{"formula": "Sc5N4", "sg": "R-3m", "case": "neutral Sc monovacancy (site 1 of 3), 36-atom cell, N-rich", "xc": "r²SCAN+D3(BJ)", "formation energy [eV]": 2.53}
{"formula": "Zr6RhSn", "sg": "Pm-3", "case": "neutral Rh vacancy, 32-atom cell, from the pure elements", "xc": "rVV10", "remark": "doubtful: it includes the strain energy of another functional's geometry", "formation energy [eV]": 3.86}
{"formula": "ordered Pb2SnS1.5Te1.5", "sg": "P3m1", "case": "neutral Sn interstitial, 48-atom cell, from the pure elements", "xc": "BLYP", "remark": "doubtful: it includes the strain energy of another functional's geometry", "formation energy [eV]": 3.21}
{"formula": "IrCo6Ni", "sg": "P-6m2", "case": "neutral O interstitial, 24-atom cell, from the pure elements", "xc": "r2SCAN meta-GGA", "formation energy [eV]": 0.21}
{"formula": "W2Mo2GeSi7", "sg": "P4mm", "case": "neutral Ge vacancy, 48-atom cell, from the pure elements", "xc": "r2SCAN meta-GGA", "formation energy [eV]": 1.95}
{"formula": "MgY2Rh", "sg": "P4/mmm", "case": "neutral He at an interstitial site, 32-atom cell, from the pure elements", "xc": "SevenNet-0 (machine-learned potential)", "formation energy [eV]": -1.59}
{"formula": "TiNbF6", "sg": "Fm-3m", "case": "neutral Ti interstitial, 32-atom cell, from the pure elements", "xc": "PET-OMat-S (machine-learned potential)", "formation energy [eV]": 4.41}
{"formula": "TiCoAl", "sg": "I4mm", "case": "neutral Co monovacancy, 27-atom cell, from the pure elements", "xc": "GGA-PBEsol", "formation energy [eV]": 1.49}
{"formula": "CaMg5Sc4", "sg": "P4/mmm", "case": "neutral Sc-on-Mg antisite (site 1 of 3), 40-atom cell, from the pure elements", "xc": "BEEF-vdW", "remark": "doubtful: it includes the strain energy of another functional's geometry", "formation energy [eV]": 0.49}
{"formula": "Co5Ge", "sg": "Cmmm", "case": "neutral Co vacancy (site 1 of 3), 36-atom cell, Co-rich", "xc": "HSE06 hybrid DFT", "remark": "doubtful: it includes the strain energy of another functional's geometry", "formation energy [eV]": 1.19}
{"formula": "SrCo2N2", "sg": "I4/mcm", "case": "neutral Co vacancy, 30-atom cell, from the pure elements", "xc": "SevenNet-l3i5 (machine-learned potential)", "formation energy [eV]": 0.42}
{"formula": "In3GaAl3As7", "sg": "Imm2", "case": "neutral Al monovacancy (site 2 of 3), 28-atom cell, from the pure elements", "xc": "r2SCAN meta-GGA", "remark": "doubtful: it includes the strain energy of another functional's geometry", "formation energy [eV]": 4.31}
{"formula": "ordered Zr0.2Ti0.8Se2", "sg": "P-3m1", "case": "neutral Se monovacancy (site 2 of 5), 45-atom cell, from the pure elements", "xc": "HSE06+D3(BJ)", "remark": "doubtful: it includes the strain energy of another functional's geometry", "formation energy [eV]": 2.98}
{"formula": "Ba3ZrRu2O9", "sg": "P63/mmc", "case": "neutral Ba vacancy (site 1 of 2), 30-atom cell, from the pure elements", "xc": "r²SCAN-L", "formation energy [eV]": 6.32}
{"formula": "Cs4NiAs2", "sg": "R-3m", "case": "neutral Cs monovacancy (4-fold site), 28-atom cell, from the pure elements", "xc": "MACE-MPA-0 (machine-learned potential)", "formation energy [eV]": 1.02}
{"formula": "Ga3Al3PAs5", "sg": "P1", "case": "neutral As monovacancy (site 1 of 5), 24-atom cell, from the pure elements", "xc": "PET-OMat-S (machine-learned potential)", "formation energy [eV]": 3.07}